Calculated properties

When 15R-zinc sulfide is calculated with strained cells' levels (r2SCAN, without spin-orbit coupling), the deformation potential constant for holes is 2.2 eV.